Crystal, Space group, Functional, Elastic shear modulus [GPa], E [GPa]
SrIn6, P4/nbm, r²SCAN+rVV10, 15, 41